Calculated properties

The band of the antisymmetric C-H stretch of CH3 bonded to C (2 modes per cell) at the reacting site after the step O-H* + SiMe3(OEt) → O-SiMe2(OEt)* + CH4 on α-cristobalite SiO2(101) with 4.9 single silanols per nm² (1.6 nm² cell) was studied in PBEsol (remark: not checked against measurements; the product may have lower forms), where its absolute IR intensity A per cell (E-field perpendicular to the surface) equals 5.8 km/mol. The reaction Ge-H* + AlMe3 → Ge-Me* + AlHMe2 (ligand's swap with surface hydrogen) on germanium (100)-(2×1) surface, dimer dangling bonds each saturated by one H (1.28 nm² slab cell) was studied in r²SCAN+rVV10, where its transition-state interatomic distance of the Ge–C bond made in the reaction equals 2.48 Å, its transition-state interatomic distance of the Al–H bond made in the reaction equals 1.69 Å, its d(Ge–H) at the TS (bond cleaved) equals 1.81 Å, its d(Al–C) at the TS (bond cleaved) equals 2.09 Å and its lower bound on the imaginary mode frequency at the first-order saddle point equals 174 cm^-1. Within harmonic transition-state theory on r²SCAN+rVV10//rev-vdW-DF2, the dissociation of adsorbed CH₃Cl into adsorbed CH₃ and Cl on Rh(100) (remark: the same calculation in rev-vdW-DF2 missed its lab check on barriers) is found to have a log₁₀ of the forward rate constant k_f (s⁻¹) at 200 °C of 7.0, a log₁₀ of the forward rate constant k_f (s⁻¹) at 300 °C of 8.1, a log₁₀ of the forward rate constant k_f (s⁻¹) at 400 °C of 8.9, a lg(k_rev/s⁻¹) at 300 °C, site-normalised, unit coverages of -7.5 and a base-10 logarithm of the reactive sticking coefficient at 300 °C of -0.4. the gas-phase protolysis Al(NH2)2Cl + NH3 → Al(NH2)3 + HCl was studied in collision-limit rate theory on ωB97M-V//ωB97X-D3(BJ) (remark: this method missed its lab check on rates; no saddle was found, and the real rate may be far lower), where its common logarithm of an upper bound on the high-pressure-limit reaction probability per collision at 100 °C equals -11.4, its common logarithm of an upper bound on the high-pressure-limit reaction probability per collision at 200 °C equals -9.0, its common logarithm of an upper bound on the high-pressure-limit reaction probability per collision at 300 °C equals -7.5 and its common logarithm of an upper bound on the high-pressure-limit reaction probability per collision at 400 °C equals -6.4.